| formula | symmetry | case | theory | result |
|---|---|---|---|---|
| Cd1 Sb2 | I4₁22 | - | r2SCAN+rVV10 | B0 36 GPa |
| Nb1 Pt1 Rh1 Zn1 | I-4m2 | - | r2SCAN | σ_abs/V for a small spherical nanoparticle in water at λ = 400–700 nm 8.3 μm²/μm³; σ_abs/V for a small spherical nanoparticle in water at λ = 700–1350 nm 4.2 μm²/μm³ |
| Ag1 Pt9 Rh2 | P4/mmm | - | r2SCAN | volume 15.2 Å³/atom |
| GdPaO4 | R-3m | - | r2SCAN | conduction-band effective mass parallel to the ab plane 2.8 m₀; me*[001] 5.4 m₀ |
| LaRuGa4 | Cmcm | - | r2SCAN | zz component of the La electric-field-gradient tensor in its principal axis system 6.92 ×10²¹ V/m²; EFG asymmetry parameter η at the La site 0.53; La quadrupolar coupling magnitude 34.5 MHz; highest La NQR frequency 7.17 MHz; zz component of the Ru electric-field-gradient tensor in its principal axis system -4.83 ×10²¹ V/m²; EFG asymmetry parameter η at the Ru site 0.48 |
| Gd1 Pt1 | Pnma | - | r2SCAN | DOS at the Fermi level (SOC included) 0.53 per eV per atom |
| La4 Ni3 Pb4 | R3 | - | r2SCAN | volume 26.5 Å³/atom |
| Y2IrZn | P21/m | 193Ir Mössbauer spectrum | r2SCAN | Ir Mössbauer isomer shift with respect to iridium metal 1.98 mm/s |
| La2CuPtO6 | P21/m | - | HSE06 | calculated minimum direct band gap 2.37 eV; calculated band-gap energy (incl. SOC) 2.22 eV |
| B6 P1 | R-3m | - | GW (G₀W₀@r2SCAN) | calculated minimum direct band gap 3.63 eV; quasiparticle residue at the top of the valence band 0.80; Z_CBM 0.81 |
| Co4 Hf1 Sn1 | F-43m | - | r2SCAN + spin-orbit coupling | Hf orbital magnetic moment (spin quantization axis along a) -0.027 Bohr magnetons; Co orbital magnetic moment (spin quantization axis along a) 0.089 Bohr magnetons; Sn orbital magnetic moment (spin quantization axis along a) -0.003 Bohr magnetons |
| Ag4 Ba1 Ca1 In2 | R-3m | - | r2SCAN | spectral reflectance R(λ) at 450 nm 51 %; spectral reflectance R(λ) at 550 nm 60 %; spectral reflectance R(λ) at 633 nm 70 %; spectral reflectance R(λ) at 650 nm 70 % |
| Au2 Bi1 In1 | Pmmn | - | r2SCAN | σ_abs/V for a small spherical nanoparticle in water at λ = 400–700 nm 15 μm²/μm³; σ_abs/V for a small spherical nanoparticle in water at λ = 700–1350 nm 2.5 μm²/μm³ |
| Mo1 Ni2 Pd5 | Pbam | - | r2SCAN | volume 13.9 Å³/atom |
| As2 Cu2 La1 | P4/nmm | - | r2SCAN | heat of formation -0.75 eV atom⁻¹ |
| Na5ReO6 | C2/m | - | r2SCAN | shear modulus 45.4 GPa; Young modulus 110 GPa; Poisson's ratio ν 0.22; mass density 4.65 g/cc; bulk modulus −V(∂P/∂V) 64.7 GPa; universal anisotropy index A^U 0.38 |